When the (10-10) facet of trigonal NiCu2Zn3 intermetallic (space group P-3m1, no. 164) (film 10.6 angstroms in thickness) is calculated with DFT-r2SCAN, the surface energy is 1.61 J/m2.
When tetragonal Bi1 Br1 Cl1 O8 Sb4 Y1 (space group I4mm, no. 107) is calculated with DFT-r2SCAN, the density is 6.543 g/cm³, the mean distance to the nearest neighbour is 2.342 Å, the lattice constant a is 5.390 Å, the lattice constant c is 17.96 Å, the mean distance from Bi to its 8 nearest neighbours is 2.428 Å and the mean distance from Y to its 8 nearest neighbours is 2.369 Å.